First-principles data

formula & symmetry & functional & result \\
\hline
U$_2$O$_3$Cl$_4$ & C2/m & r2SCAN+rVV10 & volume 19.2 Å³ per atom \\
La$_4$GeTeS$_2$Br$_2$ & R3m & DFT-HSE06 & theoretical least direct gap 0.99 eV \\
YNiGaGe2 & Cmmm & DFT-r2SCAN & density 6.70 g/cm³; energy above competing phases 20 meV/atom; cohesive energy 4.48 eV/atom; states at Fermi level 0.40 per eV per atom \\
CaEu$_2$BN$_3$ & P4/mmm & DFT-r2SCAN & largest atomic moment 6.51 μB; magnetisation 1.50 T; size of the spin polarisation at Fermi level 100 %; lead of parallel spins over the best other order 3 meV per magnetic atom \\